[BLYP] Ti5TaCo6, (010)-oriented film, thickness ≈ 12 Å, indexed as {110} in the underlying cubic cell, Ni substituted for the outermost Co: theoretical band gap = 0.0 eV